r2SCAN meta-GGA gives tetragonal FePt5Cu2 in I4/mmm a N(EF) of 0.50 per eV per atom. r²SCAN+rVV10 predicts that monoclinic Ba4IrBr4 in C2/m has a N(EF) of 0.37 per eV per atom. r2SCAN meta-GGA gives orthorhombic Sc2Pt4GaAl in Amm2 a N(EF) of 0.50 per eV per atom. r2SCAN meta-GGA gives tetragonal Pu2RuPb in P4/mmm a N(EF) of 0.98 per eV per atom. r2SCAN meta-GGA predicts that monoclinic Zr2ZnP in P2_1/m has a N(EF) of 0.44 per eV per atom. r2SCAN meta-GGA predicts that BaPd2Al2 in I4/mmm has a N(EF) of 0.46 per eV per atom. r2SCAN meta-GGA gives orthorhombic ScRhSn2 in Cmcm a N(EF) of 0.46 per eV per atom. r2SCAN meta-GGA gives tetragonal HoCuSb2 in P4/nmm a N(EF) of 0.30 per eV per atom. r2SCAN meta-GGA predicts that hexagonal SrRh2 in P6_3/mmc has a N(EF) of 0.72 per eV per atom. r2SCAN meta-GGA gives tetragonal HfNbMn2 in I4/mmm a N(EF) of 0.50 per eV per atom. r2SCAN meta-GGA gives trigonal Mg3TiZn8 in P3m1 a N(EF) of 0.35 per eV per atom. r²SCAN+rVV10 predicts that trigonal Cr3Se4 in P-3m1 has a N(EF) of 0.31 per eV per atom. r2SCAN meta-GGA predicts that hexagonal LaAgSi in P6_3mc has a N(EF) of 0.15 per eV per atom. r2SCAN meta-GGA predicts that orthorhombic La3RuSi2 in Pnma has a N(EF) of 0.66 per eV per atom. r2SCAN meta-GGA gives La3Rh4Ga2 in C2/m a N(EF) of 0.56 per eV per atom. r2SCAN meta-GGA predicts that tetragonal Ni8As in I4/mmm has a N(EF) of 0.89 per eV per atom.